Simulation summary

According to r²SCAN, Ru solute in RhAl (Pm-3m) (rich limits set by the pure elements or spontaneous vacancies, ignoring other compounds) (remark: this method missed its lab check) has an equilibrium activation energy of diffusion by Rh vacancies, from its most stable site (Rh-rich) of 6.03 eV and an equilibrium activation energy of diffusion by Rh vacancies, from its most stable site (Al-rich) of 4.25 eV.